DFT results

HSEsol gives Ag substituting for Fe in rhombohedral BiFeO3 (R3c) (1 in 8) a calculated maximum bandgap in the neighbourhood of the Fermi energy of 1.830 eV, a calculated E_gap (HOMO-LUMO) of 1.830 eV, a total magnetization of the cell of 3 Bohr magnetons and a maximum site-projected spin moment of 4.037 Bohr magnetons. PBE0 gives Cd4Zn4SeO7 (#8) (intermediate defect pair) (remark: doubtful) a calculated maximum bandgap in the neighbourhood of the Fermi energy of 0.714 eV and a calculated E_gap (HOMO-LUMO) of 0.714 eV. LDA gives Te substituting for Se (3-fold site) in SrMo6Se8 (R-3) (1 in 16) a density of states within about 0.4 eV of the Fermi energy of 0.384 states/eV per atom. HSE06 gives the (110) surface of cubic CaZrF6 (Fm-3m) (12.0 Å film) a surface energy σ of 0.5 J m-2. r2SCAN gives ZrAsS(100) surface (#71) (5.4 Å thick layer) (remark: doubtful) a density of states within about 0.2 eV of the Fermi energy of 0.348 states/eV per atom. PBEsol gives Ta2AlO6 (P42/mnm) a calculated band gap Eg of 0.0 eV. r2SCAN+rVV10 predicts that Se replacing O (6-fold site) in cesium sodium titanium oxide (CsNaTiO3) (#63) (sublattice concentration 1/24) has a ΔE_sub of 3.7 eV. TM gives paramontroseite vanadium dioxide a density of states within about 0.4 eV of the Fermi energy of 0.452 states/eV per atom, a spin polarization near EF of 98.22 % and a maximum site-projected spin moment of 1.043 Bohr magnetons. r2SCAN gives magnesium titanium carbide (MgTi2C) (#194) a density of states within about 0.2 eV of the Fermi energy of 0.674 states/eV per atom. r2SCAN predicts that a neutral Ca vacancy in CaCuSn (P31m) (27-atom cell, from the pure elements) has a formation enthalpy of 2.5 eV. r2SCAN gives titanium monosilicide (TiSi) (#15) a Debye temperature from elastic constants of 648.4 K. r2SCAN gives Pt substituting for Pd in VPd3 (P63/mmc) (1 in 18) a density of states within about 0.4 eV of the Fermi energy of 0.742 states/eV per atom, a spin polarization near EF of 52.30 %, a total magnetization of the cell of 7.494 Bohr magnetons and a maximum site-projected spin moment of 1.403 Bohr magnetons. HSE06 gives the (010) surface of TaNbMo2 (Cmm2) (6.9 Å film) (remark: doubtful: it includes the strain energy of another functional's geometry) a surface energy σ of 2.9 J m-2. AM05 predicts that Y2PTe (#194) has a density of states within about 0.4 eV of the Fermi energy of 0.385 states/eV per atom. r2SCAN gives a sheet of BiInTe3 (P21/m) (2 layers) an EA of 4.6 eV. PBEsol predicts that ordered Mg0.5Cd0.5S (#115) has a volume of 24 Å³ per atom.